DFT results

At the PBEsol level, a neutral vacant F site (next to 1 V) in Na2NiVF7 (space group Imma) (pure-element reservoirs, 44-atom supercell) (remark: not the ground state) shows a defect formation energy of 5.06 eV.

At the PET-MAD-S 1.6 (machine-learned potential) level, neutral antisite Ga on the Sb sublattice (site 1 of 3) in Ga3Al3As2Sb4 (space group Pmm2) (pure-element reservoirs, 24-atom supercell) shows a defect formation energy of 1.65 eV.

At the PBEsol level, a neutral P vacancy (site 4 of 4) in InGa6P7 (space group Imm2) (28-atom cell, from the pure elements) shows a defect formation energy of 2.55 eV.

According to SCAN, a neutral vacant Pd site (next to 8 Pd and 4 Sc) in MgScPd6 (space group P4/mmm) (pure-element reservoirs, 32-atom supercell) (remark: doubtful: it includes the strain energy of another functional's geometry) has a defect formation energy of 1.65 eV.

At the MACE-MPA-0 (machine-learned potential) level, a neutral vacant Fe site (site 1 of 2) in Fe3Co8Ga5 (space group R-3m) (pure-element reservoirs, 48-atom supercell) shows a defect formation energy of 1.75 eV.

At the r2SCAN+D3(BJ)-ATM+SOC level, a neutral vacant Ti site (site 2 of 2) in ZrTi3N2 (space group Amm2) (pure-element reservoirs, 24-atom supercell) shows a defect formation energy of 4.24 eV.

At the LDA level, neutral antisite Hg on the Te sublattice (next to 2 Cd and 2 Hg) in Cd4HgS3Te2 (space group Cm) (pure-element reservoirs, 30-atom supercell) (remark: doubtful: it includes the strain energy of another functional's geometry) shows a defect formation energy of 1.90 eV.

At the r2SCAN level, a neutral vacant Pt site in Pt2Pd8Sn (space group P-1) (pure-element reservoirs, 33-atom supercell) shows a defect formation energy of 1.42 eV.

At the r2SCAN level, neutral interstitial Na in Na2ZrF6 (space group P-31m) (pure-element reservoirs, 27-atom supercell) shows a defect formation energy of 0.99 eV.

At the r2SCAN level, neutral interstitial N in Zr4Mo4CN7 (space group Pm) (pure-element reservoirs, 32-atom supercell) shows a defect formation energy of 0.38 eV.

According to HSE06, a neutral vacant Cu site in MgScPtCu (space group F-43m) (pure-element reservoirs, 32-atom supercell) (remark: doubtful: it includes the strain energy of another functional's geometry) has a defect formation energy of 0.32 eV.

According to r2SCAN, a neutral vacant Pt site (next to 6 Pt and 6 Rh) in Rh3Pt5 (space group C2) (Pt-rich environment, 32 atoms per supercell) has a defect formation energy of 1.09 eV.

At the HSE06 level, a neutral vacant Se site (site 8 of 8) in TaWMo2Se8 (space group Cm) (pure-element reservoirs, 24-atom supercell) (remark: doubtful: it includes the strain energy of another functional's geometry) shows a defect formation energy of 2.77 eV.

According to PBEsol, a neutral vacant Br site (6-fold site) in K4GaBr5 (space group I4) (pure-element reservoirs, 30-atom supercell) has a defect formation energy of 3.84 eV.

According to r2SCAN+SOC, a neutral vacant Y site in Y4Bi3 (space group I-43d) (Y-rich environment, 28 atoms per supercell) (remark: doubtful: it includes the strain energy of another functional's geometry) has a defect formation energy of 0.68 eV.

At the rVV10 level, neutral interstitial In in In4Se3S (space group Pm) (pure-element reservoirs, 32-atom supercell) (remark: doubtful) shows a defect formation energy of 1.53 eV.